Calculations on GeSiO4 (Cmmm) with GW (G₀W₀@r2SCAN) yield a calculated lowest direct bandgap of 6.276 eV.
With rev-vdW-DF2, we obtain for SO3 (P21/c) (+3% biaxial strain in the (001) plane, other dimensions held) a median energy of optical excitations of 10.04 eV, a strain energy per atom of 1.955 meV per atom and a mean biaxial stress (tension positive) of 1.293 GPa.
Calculations on Ti4AlN3 (P63/mmc, #194) (+3% biaxial strain in the (10-10) plane) with HSE06 yield a calculated band-gap energy of 0.00 eV. Experimentally, unstrained Ti4AlN3 (P63/mmc) has a band gap of 0 eV (a metal, no gap).
With HSE06, we obtain for Na5H4F (R-3m) (-0.5% biaxial strain in the (0001) plane) a calculated band-gap energy of 4.75 eV.
With HSE06+D3, we obtain for carbon disulfide (CS2) (P42/mnm, #136) (at 4 GPa) a calculated band-gap energy of 2.92 eV.
With HSEsol, we obtain for NbWRu2Rh2 (Imm2) a calculated band-gap energy of 0.00 eV.
With PBEsol, we obtain for bromellite (beryllium oxide) (+5.4% shear strain between [11-20] and [1-100]) a strain energy per atom of 9.746 meV per atom and a shear stress of 8.442 GPa.
Calculations on CsRb2MnO4 (I-42m, #121) with r2SCAN yield a ΔHf of -1.83 eV/atom.
Calculations on CoRu2Pd3 (R32) with PBEsol yield a density of states N(E) averaged over approximately EF ± 0.2 eV of 1.394 states/eV per atom, a spin polarisation near the Fermi level of -17.85 % and a max. atomic spin moment ms of 1.769 μB.
With HSE06, we obtain for Pb5S2SeTe2 (I4mm, #107) (at 6 GPa) a unit-cell edge length a of 4.273 Å, a lattice parameter c of 30.17 Å, a mass density of 8.649 g cm⁻³, a mean NN distance of 2.936 Å, a shortest Pb–neighbor distance in the first coordination shell of 2.866 Å and a maximum first-shell Pb–neighbour separation r_max of 3.160 Å.
Calculations on RuRhCo6 (Pmm2, #25) (+2% biaxial strain in the (001) plane, other dimensions held) with PET-OMat-S (machine-learned potential) yield a strain energy per atom of 12.81 meV per atom and a mean biaxial stress (tension positive) of 8.420 GPa.
Calculations on Ge4SSe3 (Pm, #6) (-2% uniaxial strain along [010]) with LDA (remark: doubtful: it relaxed to a cell whose proportions differ from the given one's by over 8%) yield a cell volume per atom of 21.5 Å^3/atom.
Calculations on post-perovskite iron(III) oxide (+2.4% biaxial strain in the (010) plane, other dimensions held) with PBEsol yield a density of states N(E) averaged over approximately EF ± 0.2 eV of 0.961 states/eV per atom, a spin polarisation near the Fermi level of -97.87 % and a max. atomic spin moment ms of 3.728 μB. As measured, unstrained Fe2O3 (α, corundum, R-3c) has an ordered moment of 5 μB (for Fe).
With r2SCAN, we obtain for Ba2NiLi3Si2 (P3m1) a density of states N(E) averaged over approximately EF ± 0.2 eV of 0.404 states/eV per atom, a Voigt–Reuss–Hill shear modulus of 15.89 GPa, an aggregate Young's modulus Y (VRH) of 41.95 GPa, a single-crystal elastic constant C11 of 90.87 GPa, a single-crystal elastic constant C12 of 28.41 GPa and a single-crystal elastic constant C13 of 10.07 GPa.
Calculations on C5H10N2O7P2 (P-1, #2) (at 6 GPa) with rVV10 yield a hole eff. mass (directional harmonic avg.) of 2.852 m_0.
Calculations on CsMg2Zn2As3 (Pmmm, #47) with LDA yield a calculated lowest direct bandgap of 0.737 eV.
With SevenNet-0 (machine-learned potential), we obtain for Pb6SnO8 (Fm-3m) a polycrystalline longitudinal sound velocity of 3.799 km s⁻¹, a vt (polycrystal) of 1.958 km s⁻¹ and an elastic Debye temperature θD of 246.2 K.
Calculations on mercuric fluoride (HgF2) (P42/mnm, #136) with PBEsol+U yield an effective mass of electrons of 0.44 m_0.
With mBJ, we obtain for CsSrBi (P4/nmm) (at 2 GPa) an effective mass of electrons of 0.25 m_0.
With r2SCAN, we obtain for CoSn (P21/c, #14) (remark: doubtful: the average over energy may be far from the value at the Fermi level itself, and can even change the other way) a density of states N(E) averaged over approximately EF ± 0.4 eV of 0.488 states/eV per atom.
Calculations on Ba2Cd4InSi3 (P-4m2, #115) with PBEsol yield a ΔHf of -0.27 eV/atom.
With MACE-MPA-0 (machine-learned potential), we obtain for Nb5Ni2 (I4/mmm) a cell volume per atom of 16.1 Å^3/atom.
Calculations on U2Pt2Sn (P4/mbm, #127) (+4.5% shear strain between [100] and [001]) with LDA yield a density of states N(E) averaged over approximately EF ± 0.2 eV of 2.861 states/eV per atom, a spin polarisation near the Fermi level of 74.86 % and a max. atomic spin moment ms of 1.541 μB.
With WC, we obtain for Ti3VFe4 (P4/mmm, #123) a density of states N(E) averaged over approximately EF ± 0.2 eV of 0.837 states/eV per atom.